Simulation summary

## Σ13(510) grain boundary in copper with carbon segregated to interstitial site 2
LDA (VASP, on a learned potential's structure, mesh ang: 32) results
GB segregation energy E_seg per defect: -0.84 eV

## H atom diffusing along Si(0)–Si(II)–O at the model B (001) Si–SiO2 interface (entry 20, 2.36 Å Si–Si bond, 142° Si–O–Si angle)
HSE06 (CP2K, on relaxed structures) results
activation barrier Ea for the diffusion jump: 1.28 eV

## O adsorbed on monolayer Pt on Ir(111) after exposure to 3 L of O2 at 250 K
kinetic Monte Carlo on r2SCAN (VASP) results
O_ads coverage: 0.00 ML

## Sn-doped a-Mo0.33Si0.67/Si contact (sample 3, dopant on Si site 1 in plane 3, with 4 Si neighbors)
r2SCAN (VASP, relaxed) results
segregation energy E_seg from the bulk: 0.15 eV
change in electron barrier height (ΔΦB,n): -0.09 eV
volume change on adding the dopant: 5.97 Å³

## Σ3(111) molybdenum grain boundary with carbon segregated to interstitial site 1
r2SCAN (VASP, on a learned potential's structure, cutoff ev: 450, mesh ang: 32, semicore: True) results
GB segregation energy E_seg per defect: -2.15 eV

## 2-fold supercell of the Σ27(115) boundary in copper containing a tight-site monovacancy
r2SCAN (CP2K, on a learned potential's structure, f shell: True, mesh ang: 36, transmission mesh ang: 190) results
area-specific resistance (ASR): 0.126 fΩ m²

## As_Si at the a-Ti0.50(Si,Ge)0.50/Si0.5Ge0.5 interface (wide sample 10, layer 3, site 2, nearest neighbors: 2 Ge, 2 Si)
r2SCAN results
volume change on adding the dopant: 3.11 Å³
residual energy (dopant removed): 0.00035 eV
magnitude of the irreversible volume change left after dopant removal: 0.091 Å³

## sample 2 of Si0.5Ge0.5 contacted by amorphous Ti0.62(Si,Ge)0.38 with the Si atom at site 1 of plane 2 (adjacent to 2 Ge and 2 Si) replaced by P
a tunnelling model on HSE06 + SOC results
decimal logarithm of the specific contact resistivity in ohm cm²: -9.09

## As-doped a-Pt0.50Si0.50/Si contact (sample 2, dopant on Si site 4 in plane 2, with 4 Si neighbors)
r2SCAN (our DFT code, on VASP's structure) results
segregation energy E_seg from the bulk: -0.98 eV
change in electron barrier height (ΔΦB,n): -0.396 eV

## Σ9(221) CSL boundary in Mo with S inserted interstitially at site 2
r2SCAN results
GB segregation energy E_seg per defect: -2.84 eV
excess volume: 0.593 angstrom

## O2 on the clean (111) surface of rhodium
r2SCAN (our DFT code, free layers: 2, k points: 12, layers: 4) results
remark: may be unconverged
work function Φ before O2 reaches the surface: 5.14 eV

## As-doped a-Ti0.50Si0.50/Si contact (sample 14, dopant on Si site 4 in plane 4, with 4 Si neighbors)
HSE06 + SOC results
segregation energy E_seg from the bulk: -0.43 eV
change in electron barrier height (ΔΦB,n): -0.510 eV

## P jumping along the 151° Si(II)–O–Si(III) linkage (no. 30) in Si(110)/SiO2 interface model A
PET-MAD (a learned potential) results
E_f (relative to the atom in c-Si): 4.13 eV

## Σ5(210) copper grain boundary with oxygen segregated to interstitial site 2 in a 2-fold supercell
r2SCAN results
GB segregation energy E_seg per defect: -1.10 eV
grain boundary energy: 0.39 J/m^2
excess volume: 0.602 angstrom

## Li hopping along O-Si⁴⁺-O at a Si(001)/SiO2 interface, model A (around 30: Si-O-Si 161° and 154°) with charge +1
HSE06 (CP2K, on relaxed structures) results
activation barrier Ea for the diffusion jump: 0.9 eV

## Sb for Si in plane 2 (site 1, with 4 Si as neighbours) at a contact of amorphous Ti0.50Si0.50 on Si, sample 1
r2SCAN (VASP, relaxed, k points: 4, spin orbit: False) results
segregation energy E_seg from the bulk: -0.65 eV
change in electron barrier height (ΔΦB,n): -0.037 eV
volume change on adding the dopant: 10.5 Å³

## O-covered Hf–Nb–Hf(0001) surface
HSE06 (VASP, free layers: 2, k points: 12, layers: 4) results
adsorption energy of atomic oxygen at 1/4 monolayer coverage: -6.63 eV

## a Σ13(134) grain boundary in Rh with S in hole 3
HSE06 (our DFT code, on a learned potential's structure, mesh ang: 11.9) results
GB segregation energy E_seg per defect: -2.86 eV

## a Σ19(116) grain boundary in W with Cl for its roomy atom
r2SCAN results
GB segregation energy E_seg per defect: -3.31 eV
excess volume: 0.985 angstrom

## Σ3 (112) twin boundary in molybdenum with oxygen replacing the host atom at one spacious site per 2 boundary unit cells
r2SCAN (VASP, on a learned potential's structure, cutoff ev: 450, mesh ang: 32, semicore: True) results
GB segregation energy E_seg per defect: -0.2 eV

## oxygen on a monolayer of Zn on Ru(0001)
BEEF-vdW (VASP, cutoff ev: 600, free layers: 2, k points: 16, layers: 4) results
adsorption energy of atomic oxygen at 1/4 monolayer coverage: -1.74 eV
frequency of the oxygen vibration normal to the surface at 1/4 ML coverage: 405 cm^-1

## S substituting for Si on the film side of the interface between Si and amorphous Ti0.50Si0.50 (sample 13, site 1, coordinated by 3 Ti and 3 Si)
HSE06 + SOC results
segregation energy E_seg from the bulk: -2.90 eV
change in electron barrier height (ΔΦB,n): -0.144 eV

## a-Ti0.50Si0.50/Si (wide contact sample 1, dopant: B_Si, plane 3, site 1, NN: 4 Si)
r2SCAN (VASP, unrelaxed) results
segregation energy E_seg from the bulk: -0.93 eV
change in electron barrier height (ΔΦB,n): 0.180 eV

## Al-doped a-Ti0.50Si0.50/Si contact (sample 14, dopant on Si site 1 in plane 4, with 4 Si neighbors)
r2SCAN (VASP, relaxed) results
segregation energy E_seg from the bulk: -0.67 eV
change in electron barrier height (ΔΦB,n): 0.546 eV
volume change on adding the dopant: -0.632 Å³